Calculated properties

compound; case; theory; remark; reaction energy of the ligand's uptake [eV]
fluorinated α-Al2O3(0001) with 15.3 F/nm²; reaction AlBr* + F* + HBr(g) → AlBr2* + HF(g) at a top Al atom (originally bonded to 3 O and 3 F), surface area of 1.37 nm² per cell; ωB97M-V//r2SCAN+rVV10; "not checked against measurements; a state may be metastable"; 1.67
GaN(0001), with three F for every four top Ga atoms; reaction Ga* + F* + Sn(acac)2(g) → Ga(acac)* + SnF(acac)(g) at a top Ga atom (originally bonded to 3 N and 3 F), surface area of 1.40 nm² per cell; ωB97M-V//r2SCAN+rVV10; "not checked against measurements; the polar slab has an unscreened field"; -1.90
fivefold-coordinated site on the α-AlF3 (01-12) surface; reaction Al* + CH3CN(g) → Al(CH3CN)* at a top Al atom (originally bonded to 5 F), surface area of 1.92 nm² per cell; rev-vdW-DF2//r2SCAN+rVV10; not checked against measurements; -1.78
GaF3(01-12) at its fivefold site; reaction Ga(OCH3)2* + F* + Si(CH3)3(OCH3)(g) → Ga(OCH3)3* + SiF(CH3)3(g) at a top Ga atom (originally bonded to 5 F), surface area of 2.01 nm² per cell; r2SCAN+rVV10; "not checked against measurements; a state may be metastable"; 0.01